Computed values

r²SCAN predicts that orthorhombic Ag2 Cs2 Mg1 S4 Zn1 (space group #21) has a median ħω of optical transitions of 6.384 eV.

r²SCAN gives Ba2Bi2O5 (space group P21/c) a median ħω of optical transitions of 6.645 eV.